ordered AlP0.75As0.25 (Amm2)
functional: LDA
CBM effective mass: 0.31 m_e

tetragonal scheelite bismuth vanadate
functional: r2SCAN+D3(BJ)
calculated smallest valence-to-conduction band gap at the same k-point: 2.462 eV